Calculated properties

## AuAl₂ (space group Fm-3m), Au–Al vacancy pair
RPBE + transition-state theory with r²SCAN vibrations results
remark: the same calculation in r2SCAN missed its lab check on diffusion in compounds; a lower path may exist
log₁₀ of the defect's own diffusivity (cm²/s, not multiplied by defect concentration) at 300 °C: -10.4

## a-SiO₂ with 4.1 OH/nm², reaction O-H* + O-SiH2I* → (O)2SiH2* + HI (later ligand exchange; following O-H* + SiH2I2 → O-SiH2I* + HI; the grafted Si is bonded to one O of the surface), lateral cell area of 1.45 nm²
r²SCAN+rVV10 results
remark: not checked against measurements; one patch of a glass that a learned potential made
overall reaction energy, products separated: 0.21 eV
energy change of reaction up to the adsorbed products: -0.09 eV
product desorption energy: 0.30 eV

## tricarbonyl(2,3-dimethylbutadiene)ruthenium adsorbed on amorphous HfO2 with 6.7 OH per nm², molecular adsorbate, areal density 0.84 nm⁻²
ωB97M-V//r²SCAN+rVV10 results
remark: not checked against measurements; one small patch, and a learned potential made the glass
adsorption energy, defined as E(adsorbate/surface) − E(surface) − E(free adsorbate): -1.18 eV

## (10-12) facet of NbSi₂, Si-terminated, with adsorbed Si atoms, lateral cell area: 1.53 nm²
rev-vdW-DF2 results
remark: not checked against measurements; the surface itself rearranges
E_form per adsorbate (mean, 2.0 nm⁻², reference states SiH₄(g), H₂(g)): -0.46 eV
E_form per adsorbate (mean, 3.9 nm⁻², reference states SiH₄(g), H₂(g)): -0.42 eV
E_form per adsorbate (mean, 5.9 nm⁻², reference states SiH₄(g), H₂(g)): -0.39 eV

## Al(001)/P4mm-KNbO₃(001)/Al(001) junction in short circuit, 16 cation planes thick, ending in NbO2 below and KO above, fcc Al strained to fit the film, abrupt single-domain model, polarized away from the top interface, planes counted from the interface that the polarization points away from
r²SCAN+rVV10 results
remark: not checked against measurements; an electrode reconstructed
layer-averaged cation Bader charge (cation layer 1): 0.78 e
layer-averaged cation Bader charge (cation layer 2): 2.85 e
layer-averaged cation Bader charge (cation layer 3): 0.83 e
layer-averaged cation Bader charge (cation layer 4): 2.86 e
layer-averaged cation Bader charge (cation layer 5): 0.83 e
layer-averaged cation Bader charge (cation layer 6): 2.86 e

## the gas-phase ion-pair formation e⁻ + WO2I2 → WOI2⁺ + O⁻ + e⁻
ωB97M-V//ωB97X-D3(BJ) results
remark: not checked against measurements
thermochemical reaction threshold ΔE(0 K): 13.68 eV

## AlF adsorbed on W(110)
rev-vdW-DF2 results
remark: this method missed its lab check
energy of adsorption (negative = exothermic): -2.65 eV
formation energy relative to Al(s), HF(g) and H₂(g): -2.59 eV

## SnCl₄ on Ru(0001) precovered with 0.25 ML O in hcp sites, (2×2) cell, coverage 0.99 per nm², reacted: split into SnCl3 (on O and Ru) and Cl (on Ru), 1 Sn-Cl bond opened
r²SCAN+rVV10 results
nonlocal dispersion contribution to the adsorption energy: -0.92 eV

## Σ3 (111)[1-10] symmetric tilt grain boundary of CsCl-structured RuAl with H in interstitial sites, solute coverage of 1.62 nm⁻²
r²SCAN results
remark: not checked against measurements
ΔE_seg, most stable site, referenced to the like site in bulk RuAl (negative for binding): -0.05 eV

## SiMe3(OH) adsorbed on bare Mo(110), molecular adsorbate, areal density 0.89 nm⁻²
r²SCAN+rVV10 results
net charge of the adsorbed species by Bader partitioning: -0.05 e
ΔWF on adsorption: -1.02 eV

## SiHF₃* dissociation to SiF₃* + H* at the (111) surface of rhodium
harmonic transition-state theory on RPBE//rev-vdW-DF2 results
remark: it probably has a faster way to split; no saddle was found on the path
log10 of the backward rate constant in site⁻¹ s⁻¹ at 300 °C and unit coverages: 4.4
log10 of the reaction probability per incident gas molecule at 300 °C: -3.5

## MoNF₃* → MoF₃* + N* on the Mo/N-terminated β-Mo₂N(001) surface
rev-vdW-DF2 results
remark: this method puts whole depositions too far uphill
reaction energy E_rxn, non-interacting separate adsorbates: 0.47 eV